Simulation summary

trigonal Lu2O2Se (lutetium oxyselenide) [P-3m1], (11-20) slab, 5.6 Å thick layer by PBEsol+D3 (remark: doubtful: it includes the strain energy of another functional's geometry) -> E_surf 1.6 J m-2
tetragonal HfNi4Al3 [P4/mmm], Cd at the Al position (site 3 of 3), 1 out of 12 by PET-OMat-S (machine-learned potential) -> ΔE_sub 1.4 eV